Computed values

CuAu$_{3}$ (100)/K (100) by r²SCAN+rVV10 => ideal work of separation 1.54 J m-2, shortest interatomic distance across the interface 3.04 angstrom, contact potential across the interface 2.75 eV
SrSiO$_{3}$ (10$\bar{1}$)/HfGeO$_{4}$ (001) by r²SCAN+rVV10 => ideal work of separation 1.03 J m-2, shortest interatomic distance across the interface 1.90 angstrom, interface dipole potential step ΔV -1.04 eV
polar orthorhombic ZrO$_{2}$ (110)/IrF$_{3}$ (10$\bar{1}$4) by r²SCAN+rVV10 => ideal work of separation 3.40 J m-2, shortest interatomic distance across the interface 2.02 angstrom, interface dipole potential step ΔV -2.75 eV
BaMg$_{2}$Sb$_{2}$ (10$\bar{1}$1)/LuNbO$_{4}$ (110) by r²SCAN+rVV10 => ideal work of separation 1.06 J m-2, shortest interatomic distance across the interface 2.03 angstrom, interface dipole potential step ΔV 1.37 eV